First-principles data

formula & theory & remark & ω$_{LO}$(Γ) [1/cm] \\
\hline
2H-tin disulfide & PBE0 & the highest of several in any direction & 367 \\